We ran r2SCAN meta-GGA on N on O's site in amorphous In-Ga oxide (In:Ga = 2:1) (at an O site originally bonded to Ga at 1.92 Å, Ga at 1.93 Å, In at 2.12 Å, In at 2.17 Å) (remark: a learned potential made the glass; not checked against measurements, and a related check on crystals missed; the RPA puts such levels lower in energy; one site in one model) and found that its (+1/-1) thermodynamic transition level below the conduction band edge is 0.87 eV.
When a near-interfacial H_i defect in the SiO2-on-4H-SiC(1-100) structure (1.8 Å into the amorphous SiO2 from interface 1, bonded to 1 O at charge +1, bonded to 1 O at charge -1, Fermi level at the VBM of 4H-SiC, against H2 molecules) is calculated with HSE06 hybrid DFT (remark: one site in one model; the H stays a proton, with its electrons on the stack's own atoms; not checked against measurements), the defect formation energy in charge state 0 is 0.62 eV and the defect formation energy in charge state -1 is 2.24 eV.
When AlI4* dissociation to AlI3* + I* on the Al3Sc(111) surface exposing both Al and Sc is calculated with optB88-vdW//rev-vdW-DF2 (remark: the same calculation in rev-vdW-DF2 missed its lab check; further bonds break past the saddle), the barrier height from the adsorbed reactant to the transition state is 0.25 eV.
We ran RPBE//rev-vdW-DF2 on the reaction Al(CH3)F2* → AlF2* + CH3* on Mo(321) and found that its barrier height from the adsorbed reactant to the transition state is 0.12 eV and its apparent activation barrier, referenced to the gas-phase reactant is -1.45 eV.
When GeCl4 adsorbed on the clean TiN(100) surface (non-dissociative adsorption, θ = 0.86 nm⁻²) is calculated with r²SCAN+rVV10 (remark: this method missed its lab check; partly dissociated, with a bond stretched by over 18%), the binding energy to the surface (negative if bound) is -4.45 eV.
We ran HSE06 hybrid DFT on interstitial Ti in wurtzite GaN (P63mc) (charge +1, spin 3/2, about C3v symmetry, nucleus: Ga with 4 N at 1.92 to 2.04 Å and 1 Ti at 2.56 Å, 2.56 Å from the atom with the most spin, mean of 3 alike) (remark: the ground state is unsure; the isotropic part lacks core polarization) and found that its principal value of A(⁶⁹Ga) closest to zero is -12.8 MHz, its ⁶⁹Ga principal hyperfine coupling constant (second largest in magnitude) is -21.1 MHz and its ⁶⁹Ga A-tensor eigenvalue of largest magnitude is -22.6 MHz.
When H interstitial in amorphous In2O3 (mean value over samples) is calculated with HISS + transition-state theory with r²SCAN prefactors (remark: a learned potential made the glass; the activation energy is too high, to judge by measurements), the Arrhenius activation energy of the defect diffusivity (q = +1, 100–400 °C) is 1.31 eV.
We ran r²SCAN+rVV10 on r²SCAN geometries on an extra Cu atom in amorphous GeO2 (charge +2, Fermi level at mid-gap, mean over cells' lowest sites) (remark: not checked against measurements; a learned potential made the glass) and found that its formation energy with μ_Cu = E(bulk Cu) is 1.09 eV and its formation energy with μ_Cu set to the energy of an isolated Cu atom is -3.04 eV.